Simulation summary

Crystal	Symmetry	Case	Functional	Remark	E_form [eV]
ordered TiNb4Ge1.5Si1.5	P1	neutral Ge on the Nb site (site 2 of 4), 32 atoms per supercell, pure elements as reference	hybrid DFT (HSE06)	doubtful: it includes the strain energy of another functional's geometry	2.14
Zr2Hf4C3N3	Pmm2	neutral missing Hf atom (site 4 of 4), 24 atoms per supercell, pure elements as reference	r²SCAN+SOC	doubtful: it includes the strain energy of another functional's geometry	4.75
ZrGaAl2	P4/mmm	neutral Zr interstitial, 32-atom cell, from the pure elements	DFT-PBEsol	doubtful	2.54
SrPdSn3	I4mm	neutral Pd vacancy, 25-atom cell, from the pure elements	hybrid DFT (HSE06)	doubtful: it includes the strain energy of another functional's geometry	1.97
In3GaP4	I212121	neutral P vacancy (next to 2 Ga and 2 In), 32-atom cell, from the pure elements	PBEsol+D3(BJ)	doubtful: it includes the strain energy of another functional's geometry	2.67
Mo4ZrY	F-43m	neutral Y on the Zr site, 24 atoms per supercell, pure elements as reference	rMS-RPBEl	-	0.85
HgCd6S6Se	R3m	neutral missing S atom (site 1 of 6), 42 atoms per supercell, pure elements as reference	hybrid DFT (HSE06)	doubtful: it includes the strain energy of another functional's geometry	1.73
WY3O7	C222_1	neutral missing O atom (site 2 of 5), 44 atoms per supercell, pure elements as reference	DFT (r2SCAN)	-	2.62